First-principles data

- Al4N3P (space group P-43m), +1.5% isotropic strain within the (001) plane: GGA-PBEsol softest optical mode frequency at q = 0 (negative if unstable) 231.5 1/cm, direction-averaged lattice contribution to the thermal conductivity at 300 K 56.54 W m⁻¹ K⁻¹, lattice thermal conductivity perpendicular to the c axis at 300 K 57.40 W m⁻¹ K⁻¹, lattice contribution to the c-axis thermal conductivity at 300 K 54.82 W m⁻¹ K⁻¹, direction-averaged lattice contribution to the thermal conductivity at 300 K with every element isotopically pure 56.55 W m⁻¹ K⁻¹